Simulation summary

Formula, Symmetry, Case, Functional, Remark, Result, experiment
AsH3 adsorption on Ge(100)-2×1 with a single H on each atom of every dimer, -, "molecular adsorbate, areal density 0.78 nm⁻²", RPBE-D3//r2SCAN+rVV10, not checked against measurements, adsorption energy (negative if bound) -0.22 eV, -
interstitial O in amorphous In-Zn oxide (In:Zn = 1:2), -, mean over sites, DFT-HSE06, "a learned potential made the glass; not checked against measurements, and a related check on crystals missed; the RPA puts such levels lower in energy", transition level below conduction band (0/-2) 0.65 eV, -
Mn at the coincidence heterointerface formed by Ta-terminated trigonal Ta2N(0001) and Cu(111), -, "solute at an Cu site, 3.2 Å from the interface plane, 0.72 nm² of interface per solute atom, matching 13:9 surface unit cells, rotated 13.9°, Ta2N at -1.2% and -1.2% strain", DFT-r2SCAN, "not checked against measurements; an idealized interface, with no sites tried inside the Ta2N", segregation energy from a substitutional site in bulk Cu (negative if bound) -0.03 eV, -
reaction of HF with InCl2(SbH2)(H2O) in water to give InFCl2(H2O) and SbH3, -, "purely implicit solvation in pure water, undissociated molecules at 1 M", PBE0-D3(BJ)/SMD//B3LYP-D4, checked against only a few measurements; the continuum hydrates HF too weakly, Gibbs energy of reaction at 25 °C 44.8 kJ/mol, -
B1 LuS, -, "(001) single crystal, in-plane transport perpendicular to [110], fully diffuse surface scattering (p = 0)", r2SCAN + a Boltzmann size-effect model, not checked against measurements; its bulk resistivity comes from a calculation that missed its lab check; the phonons aren't converged, thin-film resistivity at 295 K (5 nm thick) 32.2 μΩ cm; thin-film resistivity at 295 K (10 nm thick) 29.1 μΩ cm; thin-film resistivity at 295 K (20 nm thick) 27.6 μΩ cm, -
"indium gallium oxide (amorphous, 2 In per 1 Ga)", -, "O atom (neighbours In at 2.06 Å (which has 4 O), In at 2.06 Å (4 O), In at 2.39 Å (6 O); 3.32 Å from the defect) at interstitial H (charge -1; as H on metal; nearest metals Ga at 1.8 Å, In at 1.8 Å, In at 2.9 Å, Ga at 3.0 Å and Ga at 3.3 Å)", LAK on r2SCAN geometries, such values missed their lab check; a learned potential made the glass; usually not the lowest form at this charge, quadrupole coupling C_Q of ¹⁷O 5.54 MHz; field-gradient asymmetry η 0.73, -
c-Si, -, "substitutional Pd dopant (Pd(Si)), total magnetization (μB): 0 for q = 0, 1 for q = -1", DD-r2SCAN, the spin is unsure, transition level above valence band (0/-1) 0.85 eV; transition level below conduction band (0/-1) 0.29 eV, "Si (Fd-3m): defect level above the valence band 0.34 eV (for Pd, acceptor), defect level below the conduction band 0.23 eV (for Pd, acceptor, substitutional)"
the aqueous oxidation of the Si-Si bond of Si(SiH3)3-SiH3 (a cluster model of silicon) by peracetic acid, -, "3 further explicit waters, etchant at 1 mol/L, one-step oxidation", ωB97M-V/C-PCM//B3LYP-D4, this method missed its lab check; the change with temperature is unreliable, "log10 of the Eyring rate per bond in s⁻¹ (80 °C, 1 mol/L of etchant) -7.5", -
aqueous cleavage of the Ge-Ge bond of GeH2(GeH3)-GeH3 (a cluster model of germanium) by HF with HCl, -, "direct mechanism with no adduct intermediate, 3 additional explicit waters, preformed etchant complex at 1 mol/L", ωB97M-V/SMD//B3LYP-D4, this method missed its lab check; ωB97M-V's barriers for Ge and SiGe are far above those from measured etch rates, gas-phase electronic part of the Gibbs energy barrier at 25 °C 102.8 kJ/mol; continuum solvation part of the Gibbs energy barrier at 25 °C 15.4 kJ/mol; zero-point part of the Gibbs energy barrier at 25 °C -4.7 kJ/mol; thermal enthalpy part of the Gibbs energy barrier at 25 °C 5.4 kJ/mol; entropic (-TΔS) part of the Gibbs energy barrier at 25 °C 43.8 kJ/mol, -
GaN, "P6_3mc, hexagonal", "WZ, (10-10)[0001] shear loading, other σ_ij = 0", DFT-PBEsol, not checked against measurements; in r2SCAN an instability sets in before the peak, engineering shear strain at the peak stress 35 %, -
"ZrF4 (β polymorph), (100) surface", -, "reaction Zr* + 4 F* + Si(CH3)3(OCH3)(g) → Zr vacancy + ZrF3(OCH3)(g) + SiF(CH3)3(g) at a top Zr atom (originally bonded to 6 F), surface unit cell of 1.54 nm²", RPBE//r2SCAN+rVV10, r2SCAN+rVV10 missed its lab check on which materials etch, overall reaction energy per atom removed 0.45 eV, -
"CO* adlayer on C49-TiSi2(021) (Si termination, a < c < b)", -, 1.36 nm² surface supercell, rev-vdW-DF2, -, work function (11.1 per nm²) 5.45 eV; mean Bader charge per adsorbate (11.1 per nm²) -0.46 e; work function (11.8 per nm²) 5.43 eV; mean Bader charge per adsorbate (11.8 per nm²) -0.47 e, -